Q: What does r2SCAN+SOC give for a neutral C vacancy (site 1 of 2) in TaNb2CN2 (space group P3m1) (48-atom cell)?
A: The average DOS within approximately ±0.4 eV of the Fermi level is 0.310 states/eV per atom.

Task: estimate the HSE result for trigonal V4CP2N (space group #164).
Answer: average DOS within approximately ±0.4 eV of the Fermi level 0.413 states/eV per atom